We ran r2SCAN meta-GGA on tetragonal Hf4Co3Ru (I4/mmm) and found that its real part of the dielectric function at 633 nm is 10 and its dielectric loss factor ε″ at 633 nm wavelength is 14.
When Ca3Rh2 (R-3) is calculated with r2SCAN meta-GGA, the real part of the dielectric function at 633 nm is -1.0 and the dielectric loss factor ε″ at 633 nm wavelength is 13.
We ran r2SCAN meta-GGA on rhombohedral LaNi3Al9 (R32) and found that its real part of the dielectric function at 633 nm is 15 and its dielectric loss factor ε″ at 633 nm wavelength is 25.
When trigonal La3ScAl8 (P3m1) is calculated with r2SCAN meta-GGA, the real part of the dielectric function at 633 nm is -1.9 and the dielectric loss factor ε″ at 633 nm wavelength is 31.